Computed values

With PBEsol, we obtain for Sn2GeSi5C4 [Pm] (remark: doubtful: the cell and its end members may not have kept one structure) an energy of mixing from Ge3Si5C4 and Sn3Si5C4 in the Pm structure of 63.21 meV/atom.